Ca2Ga9Ni3 in C2/c, No. 15; r²SCAN; ρλ product along the least favorable axis 40.4 ×10⁻¹⁶ Ω m²
Mg6PdZn in I4/mmm, No. 139; r²SCAN; ρλ product along the least favorable axis 13.6 ×10⁻¹⁶ Ω m²
CHf3NSn in P-3m1, No. 164; r²SCAN; ρλ product along the least favorable axis 67.4 ×10⁻¹⁶ Ω m²
CuNi3Si4U2 in P-4m2, No. 115; r²SCAN; ρλ product along the least favorable axis 40.5 ×10⁻¹⁶ Ω m²